DFT results

Formula; Case; Theory; Remark; Core-level Zr 3d5/2 binding energy (from the vacuum level of the adsorbate-free surface, calibrated to one measured line) [eV]
bare m-ZrO₂(-111) surface; "surface Zr atom (bonded to 6 O and H; 1.4 Å below the adsorbate-free surface's top heavy atom) beside intact adsorbed SiH2(NHtBu)2, coverage 0.75 × 10¹⁴ cm⁻²"; PBEsol ΔSCF on r²SCAN+rVV10 geometries; "its lab check passed, but had no case like this; its calibration, in a metal, may not carry over; less sure for a transition metal in a compound"; 186.39